Calculated properties

| crystal | symmetry | system | method | remark | result |
|---|---|---|---|---|---|
| Hf2GaC | R-3m | - | r2SCAN+SOC | - | density of states N(E) averaged over approximately EF ± 0.2 eV 0.254 states/eV per atom; average band velocity magnitude at EF 6.607 10⁵ m/s; energy per atom referenced to the P63/mmc structure 20.19 meV per atom |
| tetragonal Pt3Ge | I4/mcm | - | r²SCAN | - | formation energy from the elements -0.3 eV atom⁻¹ |
| trigonal NaInGeF6 | P312 | - | HSE | - | calculated Eg 4.8 eV |
| monoclinic Cs2KInBrCl3 | Pm | - | HLE16 | - | calculated Eg 4.7 eV |
| LaInSe3 | Pnma | on the lattice of LaLuSe3 | r²SCAN | - | calculated lowest direct bandgap 1.306 eV |
| MgCN2 | Pnma | - | DFT-LDA | doubtful: it includes the strain energy of another functional's geometry | energy per atom referenced to the P63/mmc structure 25.86 meV per atom |
| trigonal ScLaPt2Al2 | P-3m1 | - | GGA-PBEsol | - | density of states N(E) averaged over approximately EF ± 0.2 eV 0.686 states/eV per atom; G_Hill 22.49 GPa; Hill Young's modulus EH 62.93 GPa; elastic stiffness coefficient c11 195.4 GPa; elastic stiffness coefficient c12 107.0 GPa; elastic stiffness coefficient c13 69.94 GPa |
| rhombohedral ordered MoS0.5Se0.5Te | R3m | +2.4% biaxial (0001) strain at constant perpendicular cell length | r2SCAN+rVV10 | - | calculated lowest direct bandgap 0.812 eV |
| CoIrF6 | R-3 | at 3 GPa | r2SCAN+rVV10 | - | magnetic moment per atom 0.5 μB per atom |
| orthorhombic ScCoIr2B2 | Cccm | - | PET-OMat-S (machine-learned potential) | - | G_Hill 109.7 GPa; Hill Young's modulus EH 286.0 GPa; maximum zone-centre vibrational frequency of the computational cell 806.5 cm-1; Poisson's ratio (Voigt–Reuss–Hill average) 0.303; polycrystalline longitudinal sound velocity 5.805 km/s; transverse elastic wave velocity in the polycrystal 3.084 km/s |
| triclinic CdGaAlSSe3 | P1 | +2% biaxial (001) strain at constant perpendicular cell length | HSE12 | - | calculated lowest direct bandgap 3.124 eV; energy relative to the unstrained structure 4.921 meV per atom; average in-plane stress (σxx + σyy)/2 (tensile > 0) 1.495 GPa |
| monoclinic Tl2MoO2S2 | C2/c | - | r²SCAN | - | lowest optical phonon frequency at Γ (imaginary shown as negative) 22.71 cm-1 |